## tetragonal Sr<sub>2</sub>Pd<sub>4</sub>GaGe<sub>3</sub> (P-4m2)
DFT (r2SCAN) results
interband ε2 (3 eV): 4.3
interband ε2 (5 eV): 6.2

## Sc3Ir2Ga4 (C2/m)
DFT (r2SCAN) results
elastic constant (C46): -7.9 GPa

## Y4Ag3Al (P4/mmm)
DFT (r2SCAN) results
permittivity at 633 nm (ε1): -3.7
permittivity at 633 nm (ε2): 14

## orthorhombic SrMg<sub>6</sub>In<sub>6</sub> (Immm)
DFT (r2SCAN) results
absorption of a small sphere in water (400 to 700 nm): 8.9 μm²/μm³
absorption of a small sphere in water (700 to 1350 nm): 2.9 μm²/μm³